Calculated properties

PdSe6Br2 (space group P-1), sulfur atom occupying a bromine lattice site (S_Br), 1-in-6 replacement
functional: r2SCAN+D3(BJ)
lattice parameter along the a axis: 4.421 angstrom
unit-cell parameter b: 7.506 angstrom
unit cell dimension c: 7.898 angstrom
average distance from the impurity site to its closest neighbour: 2.193 angstrom
relative change in volume per atom: -1.161 %

InSb2Se, nanosheet
functional: r²SCAN
density of electronic states g(E) within roughly 0.4 eV on either side of the Fermi level: 0.413 states/eV per atom

LaBS3 (space group P21/m), (100) face, 5.0 Å thick
functional: GGA-PBEsol
IP: 5.5 eV

Ga3Al3P4As2 (space group Pm)
functional: r²SCAN
lattice parameter along the a axis: 6.775 angstrom
unit-cell parameter b: 3.916 angstrom
unit cell dimension c: 9.581 angstrom

Rb2Co2NiS4 (space group Fmmm), (110) surface, 7.3 Å film
functional: r2SCAN+rVV10
net magnetic moment μ: 0.4 μB per atom

RbIn5S8 (space group C2/m), arsenic atom occupying a sulfur lattice site (As_S) (site 2 of 4), As doping level: 12.5%
functional: r²SCAN
remark: doubtful: the moment doesn't fit the electron count, so bands are partly filled on this k-mesh
computed maximum gap around the Fermi energy: 0.503 eV
computed HOMO-LUMO gap: 0.000 eV

Ca3Cu3AsPSb (space group P-62c)
functional: HSE06
computed E_gap: 0.3 eV

CoIn6 (space group P4/mmm), Ga substituting for In (site 1 of 3), 1 in 24
functional: HSE06
density of electronic states g(E) within roughly 0.4 eV on either side of the Fermi level: 0.493 states/eV per atom

Rh3Sn4 (space group R-3m), (11-20) surface, 10.2 Å film
functional: GGA-PBEsol
computed E_gap: 0.0 eV

Sn2Te3 (space group R-3m), nanosheet, 3-layer-thick film
functional: r2SCAN+rVV10+SOC
remark: doubtful
energy of cleavage: 0.3 J/m^2

CaIn2Ir4Sn4 (space group I-42m)
functional: r²SCAN
lattice parameter along the a axis: 6.998 angstrom
unit cell dimension c: 9.658 angstrom
density ρ: 10.63 g/cm^3
mean distance to the closest neighbouring atom: 2.665 angstrom
separation of the closest pair of atoms: 2.565 angstrom

HfSTe, nanosheet
functional: WC
work function φ: 5.0 eV